Relaxed structures from a DFT study of In on Ga's site at the Ga core of the 30° Shockley partial in GaP (F-43m)

They can include metastable forms and reference structures, such as a clean host or a free molecule. Learned potentials proposed many of the starting structures, and made any amorphous part.

The defect in the dipole's cell (Ga287InP288, charge +1, net moment 1 μB), relaxed in r2SCAN:
576
Lattice="20.6184 -18.908 0.9328 19.5518 18.908 -0.8187 0 0 15.4207" pbc="T T T"
P 12.015 9.04 -0.338
Ga 27.618 9.834 -0.273
P 16.533 5.894 -0.171
Ga 25.434 6.677 -0.187
P 18.739 9.032 -0.155
P 25.409 9.032 -0.197
Ga 14.261 9.815 -0.22
P 14.289 12.181 -0.195
P 21.066 2.741 -0.059
Ga 16.598 3.538 -0.106
Ga 23.28 3.531 -0.079
P 23.22 5.888 -0.138
Ga 18.764 6.673 -0.139
Ga 20.966 9.814 -0.148
P 20.969 12.174 -0.118
Ga 16.53 12.966 -0.127
Ga 23.189 12.959 -0.144
P 23.212 15.318 -0.074
P 16.594 15.328 -0.047
Ga 18.836 16.131 -0.022
P 12.472 -0.442 0.143
Ga 14.627 0.396 0.057
Ga 21.175 0.384 0.055
Ga 25.814 -2.759 0.248
Ga 12.493 -2.808 0.279
P 28.164 -6.682 0.398
P 30.419 -3.465 0.409
Ga 10.315 -6.057 0.451
Ga 30.404 -5.855 0.492
P 10.346 -3.743 0.457
P 8.069 -6.735 0.571
Ga 5.864 -2.789 0.687
Ga 32.691 -2.71 0.82
P 5.909 -0.412 0.822
Ga 3.761 0.424 0.925
P 39.646 -0.408 1.053
Ga 37.446 0.399 1.11
P 32.859 -0.356 1.201
P 4.061 2.772 1.154
Ga 6.331 3.541 1.22
P 6.385 5.902 1.321
Ga 33.164 3.612 1.438
P 33.201 5.958 1.475
Ga 8.64 6.657 1.504
P 9.215 -0.602 1.616
P 10.986 2.696 1.627
P 30.953 2.892 1.617
Ga 28.748 6.75 1.627
P 28.739 9.089 1.638
Ga 10.894 9.851 1.565
Ga 13.214 3.528 1.736
P 13.162 5.89 1.662
P 26.555 5.907 1.733
Ga 15.401 6.673 1.742
P 15.387 9.035 1.719
Ga 24.298 9.813 1.74
P 17.723 2.745 1.846
Ga 26.603 3.547 1.797
P 19.883 5.887 1.797
Ga 22.105 6.671 1.79
P 22.078 9.029 1.776
Ga 17.622 9.818 1.77
P 17.638 12.18 1.802
P 24.294 12.17 1.766
Ga 19.869 12.967 1.82
P 28.882 -0.395 1.914
P 24.399 2.746 1.853
Ga 19.946 3.53 1.858
P 19.92 15.329 1.898
Ga 22.147 16.13 1.881
P 15.65 -0.4 2.038
P 22.307 -0.407 1.99
Ga 11.305 0.373 1.996
Ga 17.861 0.391 1.998
Ga 24.51 0.388 1.966
P 18.013 -16.141 2.114
Ga 20.238 -15.343 2.085
P 20.229 -3.546 2.113
Ga 15.777 -2.758 2.136
Ga 22.45 -2.764 2.12
P 20.298 -12.983 2.163
Ga 15.866 -12.177 2.219
Ga 22.53 -12.198 2.175
P 15.867 -9.823 2.244
P 22.549 -9.836 2.205
Ga 24.785 -9.057 2.25
Ga 18.089 -9.043 2.203
P 18.065 -6.685 2.189
P 24.775 -6.694 2.226
Ga 20.288 -5.904 2.176
P 13.572 -3.56 2.224
P 26.968 -3.542 2.212
Ga 30.937 0.631 2.236
Ga 13.612 -5.918 2.264
Ga 27.011 -5.906 2.298
Ga 9.19 -2.889 2.308
Ga 29.197 -2.719 2.257
P 29.279 -9.87 2.398
Ga 11.417 -9.068 2.373
P 11.404 -6.72 2.4
P 31.533 -6.674 2.451
Ga 6.956 -5.959 2.512
Ga 33.785 -5.918 2.65
P 6.974 -3.608 2.562
Ga 7.216 0.391 2.629
P 33.839 -3.552 2.727
Ga 36.106 -2.779 2.819
P 2.737 -0.409 2.857
Ga 0.541 0.404 2.91
P 36.338 -0.418 3.015
Ga 34.148 0.367 3.099
P 7.501 2.709 3.135
P 34.251 2.756 3.317
Ga 32.096 6.728 3.423
Ga 9.78 3.443 3.48
P 9.775 5.833 3.463
P 29.858 6.024 3.544
P 12.016 9.039 3.517
Ga 29.882 3.702 3.557
Ga 12.013 6.659 3.565
Ga 14.258 9.822 3.633
Ga 27.627 9.843 3.583
P 14.35 2.741 3.706
P 27.727 2.759 3.711
P 16.528 5.886 3.685
P 23.226 5.892 3.717
Ga 18.76 6.671 3.717
Ga 25.441 6.686 3.665
P 18.74 9.031 3.7
P 25.414 9.043 3.658
Ga 20.968 9.818 3.707
P 14.28 12.191 3.656
P 20.98 12.18 3.736
Ga 16.523 12.967 3.73
Ga 23.204 12.97 3.71
P 21.073 2.744 3.796
Ga 16.587 3.527 3.753
Ga 23.284 3.534 3.774
P 16.579 15.329 3.814
P 23.258 15.334 3.778
Ga 18.818 16.129 3.837
P 19.001 -0.403 3.921
P 25.605 -0.407 3.922
Ga 14.473 0.391 3.935
Ga 21.205 0.387 3.908
Ga 27.798 0.378 3.856
P 21.336 -16.138 4.006
Ga 23.575 -15.34 4.02
Ga 19.113 -2.759 4.033
P 12.23 -0.418 4.041
Ga 16.908 -15.344 4.058
P 16.963 -12.981 4.129
P 23.642 -12.98 4.106
Ga 19.187 -12.193 4.098
P 19.199 -9.832 4.128
Ga 21.428 -9.049 4.128
P 21.41 -6.689 4.112
Ga 16.953 -5.905 4.119
Ga 23.641 -5.911 4.139
P 23.585 -3.551 4.069
P 16.9 -3.548 4.06
Ga 12.439 -2.771 4.138
Ga 25.812 -2.759 4.105
Ga 25.885 -12.202 4.171
P 25.916 -9.834 4.191
Ga 14.76 -9.047 4.184
P 14.738 -6.694 4.176
P 28.171 -6.671 4.25
P 30.44 -3.449 4.25
P 12.546 -9.84 4.267
Ga 28.16 -9.051 4.298
Ga 10.259 -5.898 4.316
Ga 30.411 -5.841 4.34
P 10.221 -3.508 4.327
P 8.059 -6.713 4.429
Ga 5.936 -2.789 4.536
P 6.19 -0.422 4.631
Ga 32.732 -2.74 4.659
Ga 3.945 0.397 4.747
Ga 31.012 0.626 4.73
P 39.587 -0.409 4.923
P 33.065 -0.414 5.047
Ga 37.392 0.401 4.982
P 4.092 2.76 4.998
Ga 6.349 3.531 5.059
P 6.396 5.897 5.164
Ga 33.191 3.618 5.266
P 33.211 5.963 5.329
P 30.996 2.872 5.429
Ga 8.645 6.659 5.351
Ga 10.894 9.856 5.418
P 10.943 2.672 5.507
P 13.15 5.873 5.522
Ga 28.75 6.743 5.492
P 28.74 9.085 5.497
Ga 13.193 3.505 5.601
Ga 26.603 3.549 5.623
P 26.554 5.908 5.587
Ga 15.393 6.664 5.596
Ga 22.105 6.671 5.642
P 15.384 9.028 5.57
P 22.076 9.029 5.631
Ga 17.62 9.813 5.624
Ga 24.295 9.81 5.595
P 24.288 12.165 5.627
P 17.727 2.746 5.698
P 24.4 2.747 5.708
Ga 19.948 3.531 5.71
P 19.884 5.888 5.651
P 17.64 12.176 5.652
Ga 19.871 12.967 5.67
P 19.927 15.329 5.742
Ga 22.154 16.135 5.721
P 15.668 -0.406 5.834
P 29.076 -0.341 5.755
Ga 17.871 0.391 5.819
Ga 24.511 0.389 5.836
Ga 20.23 -15.339 5.942
P 22.308 -0.406 5.859
P 18.003 -16.139 5.97
P 20.294 -12.979 6.018
Ga 22.526 -12.189 6.031
P 18.066 -6.683 6.05
Ga 20.29 -5.903 6.034
P 13.574 -3.566 6.045
P 20.231 -3.545 5.975
Ga 15.778 -2.762 5.975
Ga 22.453 -2.762 5.978
Ga 11.175 0.364 6.046
Ga 15.873 -12.173 6.072
P 15.871 -9.82 6.104
P 22.551 -9.828 6.059
Ga 18.092 -9.04 6.061
Ga 24.789 -9.048 6.106
P 24.786 -6.683 6.081
Ga 13.616 -5.923 6.103
Ga 27.024 -5.89 6.15
P 26.996 -3.522 6.061
Ga 29.231 -2.683 6.097
P 29.281 -9.868 6.249
Ga 11.418 -9.073 6.193
P 11.406 -6.727 6.19
P 31.532 -6.669 6.305
Ga 6.948 -5.967 6.38
Ga 9.157 -2.886 6.377
Ga 33.785 -5.92 6.512
P 6.949 -3.621 6.456
P 33.835 -3.553 6.599
P 2.771 -0.402 6.646
Ga 36.098 -2.771 6.684
Ga 0.571 0.405 6.714
Ga 7.084 0.409 6.684
P 36.294 -0.406 6.908
Ga 34.099 0.43 6.991
P 7.462 2.737 7.012
P 9.156 -0.595 7.063
P 34.248 2.79 7.177
Ga 9.757 3.463 7.349
P 9.766 5.845 7.32
Ga 32.093 6.738 7.272
Ga 29.889 3.61 7.371
P 29.876 5.963 7.389
Ga 12.009 6.663 7.42
P 12.015 9.041 7.37
Ga 27.616 9.836 7.434
P 16.533 5.895 7.539
Ga 25.434 6.677 7.519
P 25.409 9.032 7.513
Ga 14.262 9.814 7.486
P 14.29 12.18 7.506
Ga 27.891 0.431 7.644
P 14.372 2.741 7.559
P 27.714 2.779 7.559
Ga 16.596 3.539 7.604
Ga 23.28 3.533 7.626
P 23.219 5.889 7.571
Ga 18.763 6.674 7.571
P 18.738 9.033 7.556
Ga 20.965 9.815 7.562
P 20.968 12.175 7.593
Ga 16.531 12.964 7.582
Ga 23.188 12.96 7.567
P 23.212 15.319 7.637
P 21.067 2.742 7.651
P 16.597 15.327 7.66
Ga 18.84 16.131 7.688
P 18.962 -0.4 7.779
P 25.681 -0.394 7.757
Ga 14.625 0.396 7.767
Ga 21.174 0.385 7.762
P 21.344 -16.138 7.851
Ga 16.918 -15.337 7.918
Ga 23.584 -15.342 7.863
P 16.883 -3.543 7.917
P 23.6 -3.542 7.922
Ga 19.1 -2.757 7.887
P 12.471 -0.442 7.853
P 16.967 -12.976 7.986
P 23.646 -12.982 7.952
Ga 19.19 -12.19 7.955
Ga 25.891 -12.211 8.019
P 19.205 -9.829 7.983
P 25.917 -9.841 8.043
Ga 14.75 -9.043 8.038
Ga 21.433 -9.046 7.984
P 14.723 -6.687 8.033
P 21.418 -6.685 7.967
Ga 16.942 -5.901 7.974
Ga 23.649 -5.904 7.992
Ga 12.493 -2.807 7.989
Ga 25.831 -2.751 7.952
P 12.527 -9.818 8.121
P 28.169 -6.674 8.105
P 30.426 -3.455 8.109
Ga 28.16 -9.056 8.151
Ga 10.314 -6.056 8.161
Ga 30.408 -5.849 8.198
P 10.345 -3.743 8.167
P 8.067 -6.733 8.281
Ga 5.863 -2.788 8.398
Ga 32.698 -2.742 8.519
P 5.908 -0.411 8.533
Ga 3.761 0.425 8.636
P 39.66 -0.409 8.76
Ga 37.467 0.401 8.808
P 32.929 -0.381 8.888
P 4.06 2.773 8.864
Ga 6.33 3.541 8.93
P 6.385 5.903 9.031
Ga 33.197 3.625 9.136
P 33.206 5.966 9.182
Ga 8.639 6.657 9.213
P 9.214 -0.602 9.327
P 10.986 2.696 9.337
P 30.971 2.923 9.328
Ga 28.75 6.747 9.317
P 28.74 9.087 9.341
Ga 10.894 9.849 9.274
Ga 13.213 3.529 9.446
P 13.161 5.89 9.372
P 26.556 5.907 9.44
P 15.386 9.036 9.429
Ga 24.297 9.813 9.449
Ga 26.602 3.549 9.493
P 19.882 5.888 9.507
Ga 15.4 6.674 9.452
Ga 22.104 6.672 9.499
P 22.078 9.03 9.486
Ga 17.621 9.818 9.481
P 17.637 12.18 9.513
P 24.293 12.17 9.476
Ga 19.868 12.967 9.531
P 17.722 2.746 9.556
P 24.4 2.748 9.558
Ga 19.944 3.531 9.566
P 19.92 15.329 9.61
Ga 22.147 16.13 9.593
P 15.649 -0.4 9.747
P 22.315 -0.406 9.69
P 28.921 -0.393 9.658
Ga 11.305 0.373 9.707
Ga 17.858 0.392 9.706
Ga 24.519 0.39 9.655
Ga 30.986 0.639 9.666
P 18.019 -16.139 9.822
Ga 20.244 -15.34 9.794
P 20.232 -3.544 9.822
Ga 15.777 -2.758 9.846
Ga 22.454 -2.763 9.826
P 20.301 -12.98 9.872
Ga 15.874 -12.173 9.927
Ga 22.532 -12.196 9.885
P 22.552 -9.833 9.914
Ga 18.092 -9.041 9.913
P 18.067 -6.684 9.899
P 24.781 -6.689 9.936
Ga 20.29 -5.903 9.885
P 13.572 -3.56 9.933
P 26.982 -3.535 9.922
P 15.87 -9.82 9.954
Ga 24.788 -9.054 9.96
Ga 13.612 -5.918 9.973
Ga 27.018 -5.903 10.008
Ga 9.19 -2.889 10.019
Ga 29.223 -2.737 9.978
P 29.279 -9.87 10.106
Ga 11.418 -9.068 10.08
P 11.404 -6.721 10.109
P 31.533 -6.675 10.16
Ga 6.955 -5.958 10.222
P 6.974 -3.607 10.272
Ga 7.215 0.391 10.341
Ga 33.79 -5.935 10.356
P 33.849 -3.572 10.426
Ga 36.113 -2.783 10.527
P 2.737 -0.409 10.57
Ga 0.542 0.404 10.623
P 36.363 -0.42 10.711
Ga 34.192 0.394 10.78
P 7.5 2.709 10.845
P 34.258 2.77 11.028
Ga 32.1 6.732 11.131
Ga 9.78 3.442 11.191
P 9.774 5.832 11.173
P 29.854 6.039 11.242
P 12.015 9.038 11.228
Ga 29.853 3.723 11.255
Ga 12.013 6.658 11.275
Ga 14.258 9.82 11.345
Ga 27.628 9.841 11.289
P 14.35 2.741 11.416
P 27.712 2.767 11.423
P 16.527 5.887 11.396
P 23.226 5.892 11.425
Ga 18.759 6.671 11.427
Ga 25.44 6.687 11.373
P 18.74 9.032 11.411
P 25.415 9.042 11.367
Ga 20.968 9.818 11.417
P 14.279 12.188 11.37
P 20.98 12.18 11.447
Ga 16.522 12.966 11.442
Ga 23.204 12.969 11.421
P 21.071 2.744 11.503
Ga 16.587 3.528 11.464
Ga 23.282 3.534 11.48
P 16.576 15.33 11.527
P 23.257 15.334 11.489
Ga 18.817 16.129 11.549
P 19 -0.403 11.626
P 25.583 -0.414 11.619
Ga 14.473 0.391 11.645
Ga 21.204 0.388 11.609
Ga 27.757 0.393 11.564
P 21.336 -16.138 11.717
Ga 23.575 -15.341 11.731
Ga 19.113 -2.759 11.741
Ga 16.922 -15.339 11.769
P 16.967 -12.977 11.84
P 23.642 -12.981 11.816
Ga 19.191 -12.191 11.808
P 19.2 -9.83 11.838
Ga 21.429 -9.049 11.838
P 21.409 -6.689 11.821
Ga 16.954 -5.904 11.828
Ga 23.64 -5.914 11.848
P 23.583 -3.554 11.777
P 16.9 -3.548 11.769
Ga 12.44 -2.771 11.849
Ga 25.812 -2.768 11.814
P 12.23 -0.418 11.751
Ga 25.885 -12.204 11.881
P 25.915 -9.837 11.901
Ga 14.761 -9.045 11.893
P 14.738 -6.693 11.885
P 12.546 -9.837 11.975
Ga 28.159 -9.056 12.008
P 28.169 -6.676 11.962
Ga 10.259 -5.899 12.025
P 10.221 -3.509 12.037
P 30.441 -3.461 11.976
P 8.06 -6.715 12.137
Ga 30.412 -5.857 12.056
Ga 5.936 -2.789 12.247
P 6.189 -0.423 12.343
Ga 32.748 -2.8 12.365
Ga 3.944 0.396 12.459
P 39.583 -0.409 12.635
In 30.978 0.6 12.61
P 33.187 -0.486 12.713
Ga 37.387 0.401 12.698
P 4.091 2.759 12.71
Ga 6.349 3.529 12.77
P 6.395 5.896 12.875
Ga 33.215 3.648 12.984
P 33.22 5.985 13.041
Ga 8.644 6.656 13.062
Ga 10.893 9.85 13.13
P 10.943 2.671 13.217
P 30.982 3.02 13.16
P 13.15 5.873 13.232
Ga 28.747 6.746 13.203
P 28.739 9.087 13.205
Ga 13.193 3.504 13.312
Ga 26.589 3.555 13.344
P 26.551 5.911 13.296
Ga 15.393 6.664 13.307
P 15.383 9.029 13.283
P 22.077 9.027 13.341
Ga 17.62 9.813 13.335
Ga 24.296 9.809 13.305
P 24.288 12.164 13.337
P 17.728 2.746 13.407
P 24.391 2.747 13.416
Ga 19.949 3.53 13.42
P 19.884 5.887 13.361
Ga 22.106 6.67 13.352
P 17.639 12.176 13.364
Ga 19.87 12.967 13.381
Ga 22.153 16.135 13.432
P 15.67 -0.405 13.544
P 28.892 -0.425 13.507
Ga 17.874 0.391 13.528
Ga 24.491 0.389 13.542
P 19.925 15.329 13.454
P 22.294 -0.408 13.562
P 18.002 -16.14 13.684
Ga 20.23 -15.341 13.654
P 20.292 -12.981 13.729
Ga 22.524 -12.194 13.742
Ga 20.289 -5.903 13.744
P 20.228 -3.546 13.683
Ga 15.779 -2.762 13.685
Ga 22.449 -2.765 13.687
Ga 15.883 -12.161 13.784
P 15.874 -9.811 13.814
P 22.546 -9.834 13.77
Ga 24.783 -9.058 13.817
Ga 18.095 -9.037 13.771
P 18.066 -6.681 13.759
P 24.773 -6.696 13.792
Ga 13.616 -5.923 13.813
P 13.575 -3.565 13.755
P 26.967 -3.554 13.777
Ga 29.203 -2.751 13.832
Ga 11.176 0.364 13.756
Ga 11.418 -9.073 13.904
P 11.406 -6.727 13.9
Ga 27.009 -5.915 13.865
P 29.28 -9.871 13.96
P 31.53 -6.677 14.021
Ga 6.949 -5.969 14.09
Ga 9.158 -2.887 14.087
Ga 33.783 -5.929 14.231
P 6.95 -3.623 14.166
P 33.83 -3.564 14.327
Ga 36.091 -2.774 14.399
P 2.766 -0.402 14.358
Ga 0.564 0.404 14.429
Ga 7.085 0.409 14.394
P 36.276 -0.405 14.623
Ga 34.075 0.429 14.748
P 7.463 2.737 14.722
P 9.157 -0.596 14.773
P 34.237 2.792 14.895
P 9.766 5.845 15.031
Ga 32.089 6.74 14.992
Ga 9.757 3.462 15.06
Ga 29.86 3.638 15.139
P 29.864 5.984 15.111
Ga 12.01 6.662 15.131
P 14.373 2.741 15.269
P 27.695 2.777 15.271
Ga 27.811 0.425 15.407
P 18.962 -0.401 15.49
P 25.622 -0.403 15.471
P 21.343 -16.139 15.563
Ga 16.911 -15.339 15.632
Ga 23.583 -15.344 15.574
P 23.587 -3.55 15.633
P 16.883 -3.543 15.627
Ga 19.099 -2.758 15.598
P 16.964 -12.978 15.698
P 23.644 -12.984 15.663
Ga 19.188 -12.192 15.667
Ga 25.889 -12.214 15.73
P 19.202 -9.832 15.694
Ga 21.429 -9.05 15.696
P 14.723 -6.686 15.744
P 21.412 -6.69 15.678
Ga 16.942 -5.901 15.685
Ga 23.642 -5.911 15.704
P 12.526 -9.816 15.833
P 25.915 -9.845 15.755
Ga 14.749 -9.042 15.751
Ga 28.158 -9.061 15.864
